DFT results

formula  space group  theory  atomic volume [Å3/atom]
M'-fergusonite HoTaO4  -  DFT (PBE)  12.4
ordered PtSn0.5Si0.5  P212121  r2SCAN meta-GGA  18.1